Computed values

Formula & Symmetry & System & Theory & Result \\
\hline
orthorhombic Nb$_{2}$S$_{5}$ & Cmmm & - & LDA & theoretical density 3.510 g cm⁻³; average nearest-neighbour interatomic distance 2.359 Å; unit-cell parameter a 4.831 Å; length of lattice vector b 14.41 Å; unit-cell edge length c 4.703 Å; minimum nearest-neighbour distance for Nb 2.326 Å \\
SnSi2GeSe8 & P2 & - & PBEsol & theoretical density 4.088 g cm⁻³; average nearest-neighbour interatomic distance 2.331 Å; unit-cell parameter a 6.174 Å; length of lattice vector b 9.411 Å; unit-cell edge length c 6.218 Å; β (conventional cell) 98.73 degrees \\
cubic ordered Si$_{0.5}$Sn$_{0.5}$ & Pm-3m & - & PBEsol & theoretical density 5.944 g cm⁻³; average nearest-neighbour interatomic distance 2.987 Å; unit-cell parameter a 3.449 Å; minimum nearest-neighbour distance for Sn 2.987 Å \\
B2 W$_{0.5}$Mo$_{0.5}$ & - & (001) in-plane biaxial strain of -0.75% & PBE & theoretical density 14.73 g cm⁻³; average nearest-neighbour interatomic distance 2.736 Å; minimum first-shell coordination distance d$_{min}$ of W 2.736 Å; longest W–X distance (X = first-shell neighbor) 2.736 Å; strain perpendicular to the (001) plane 0.567 % \\